| Crystal | Space group | System | Functional | Remark | Result |
|---|---|---|---|---|---|
| PtPd2Cu | P4/mmm | - | HSEsol | - | lowest optical phonon at the zone centre (negative if imaginary) 138.0 cm⁻¹ |
| B2Ga5InSb8 | R3m | - | HISS+SOC | - | volume 26.3 Å³/atom |
| gold zinc tin telluride (Au2ZnSnTe4) | I-4 | lattice fixed to that of Au2ZnGeTe4 | r2SCAN | - | calculated band gap 0.00 eV |
| scandium titanium oxide (ScTiO) | P4/nmm | - | PBEsol | - | lowest optical phonon at the zone centre (negative if imaginary) 175.6 cm⁻¹ |
| ScZr4Al intermetallic | Cmmm | - | r2SCAN | - | density of states within about 0.2 eV of the Fermi level 1.268 states/eV per atom; shear modulus (Hill average) 31.47 GPa; Young's modulus (Hill average) 84.21 GPa; Poisson's ratio (Hill average) 0.338; longitudinal speed of sound in a polycrystal 4.836 km/s; transverse speed of sound in a polycrystal 2.393 km/s |
| scandium zirconium gallium carbide (Sc2ZrGaC) | P4/mmm | - | HISS | without LO-TO splitting | top optical phonon 605 cm-1 |
| CoNiCuAl2 | P3m1 | +4.5% shear strain between [0001] and [1-100] | HISS | - | density of states within about 0.2 eV of the Fermi level 0.341 states/eV per atom; energy relative to the unstrained cell 4.080 meV/atom; shear stress 2.264 GPa |
| mercury tin chloride (HgSnCl6) | R-3 | - | RS-DDH | - | calculated band gap 3.16 eV |